Calculations on Pt5ZnP [P4/mmm] with r2SCAN yield an a-axis resistivity at 300 K of 19 μΩ cm and an electrical resistivity along the c axis at 300 K of 20 μΩ cm. Calculations on Ti3Ta2C4 [C2/m] with r2SCAN yield a calculated band-gap energy of 0.00 eV.